Formula & Symmetry & System & Method & Remark & Result \\
\hline
GeSi$_3$C$_3$Sn & P3m1, #156 & (11$\bar{2}$0)-oriented surface, 5.0 Å thin film & DFT-PBE & doubtful & DOS within ~0.2 eV of E$_F$ 0.271 states/eV per atom \\
ordered Rb$_{0.5}$K$_{0.5}$ZnF$_3$ & Fm$\bar{3}$m, #225 & - & DFT-PBE & - & K$_0$ 70 GPa \\